Simulation summary

| compound | symmetry | system | theory | remark | change in the rigid work of separation per Sn atom (from the pure crystal's) [eV] | peak traction (in rigid separation, estimated at r2SCAN's peak opening) [GPa] | relative change in the peak traction (from the pure crystal's, estimated at r2SCAN's peak opening) [%] |
|---|---|---|---|---|---|---|---|
| copper | Fm-3m, #225 | decohesion at a (111) layer of tin atoms substituting for copper, 18.09 Sn per nm² or 1 per primitive cell of the plane, neutral cell, cut between atomic planes 2.06 Å apart | PBEsol on rescaled r²SCAN geometries | not checked against measurements | -0.60 | 9.37 | -60.4 |